First-principles data

According to HSE06@PBE, MgCdZnO<sub>3</sub> (magnesium cadmium zinc oxide) (P3m1, No. 156) (+1.5% uniaxial strain along [0001]) has a calculated min. direct gap of 1.917 eV.